[r²SCAN molecular dynamics] aluminum arsenide (space group No. 216), Al PKA, bonded to 4 As, 144-atom cell at 0 K, kicked along [-1 -0.72 0.65], 11° from pointing at a bonded neighbour, on a line that passes 0.5 Å from the As atom 2.4 Å ahead, one trajectory after a recoil of 22.6 eV: distance of the primary knock-on atom (PKA) from its initial position at 405.6 fs = 0.72 angstrom, distance of the primary knock-on atom (PKA) from its initial position at 611.2 fs = 0.62 angstrom, distance of the primary knock-on atom (PKA) from its initial position at 913.08 fs = 0.81 angstrom
[r²SCAN molecular dynamics] molybdenum disulfide, S PKA, 2H polytype, bonded to 3 Mo, 150-atom cell at 0 K, at r2SCAN+rVV10's lattice, kicked about 3° off [0001], 47° from pointing at a bonded neighbour, on a line that passes 0.2 Å from the S atom 3.1 Å ahead, one trajectory after a recoil of 32.6 eV: distance of the primary knock-on atom (PKA) from its initial position at 38.99 fs = 2.44 angstrom, distance of the primary knock-on atom (PKA) from its initial position at 60.19 fs = 2.97 angstrom, distance of the primary knock-on atom (PKA) from its initial position at 87.48 fs = 3.13 angstrom, distance of the primary knock-on atom (PKA) from its initial position at 133.55 fs = 2.43 angstrom, distance of the primary knock-on atom (PKA) from its initial position at 198.4 fs = 3.95 angstrom, distance of the primary knock-on atom (PKA) from its initial position at 295.28 fs = 3.22 angstrom